Calculated properties

Task: estimate the r2SCAN+rVV10 result for a 3-atom tungsten cluster supported on bare β-Si<sub>3</sub>N<sub>4</sub>(0001) (lowest in energy among the flat-lying isomers) (remark: the surface is metastable, as it has a lower form).
Answer: minimum W-W interatomic distance in the cluster 2.46 angstrom, shortest distance to a surface N atom 1.95 angstrom, cluster net charge from Bader analysis 1.83 e, Hirshfeld net spin population N↑ − N↓ of the cluster 1.6 Bohr magnetons and E<sub>adh</sub>, frozen free-cluster reference (positive = bound) 13.31 eV

Q: What does r2SCAN+rVV10 give for a 5-atom W cluster on Ru(0001) (lowest heaped or upright form)?
A: The minimum W-W interatomic distance in the cluster is 2.48 angstrom, the shortest distance to a surface Ru atom is 2.43 angstrom, the cluster net charge from Bader analysis is 1.61 e, the Hirshfeld net spin population N↑ − N↓ of the cluster is 0.0 Bohr magnetons and the E<sub>adh</sub>, frozen free-cluster reference (positive = bound) is 18.23 eV.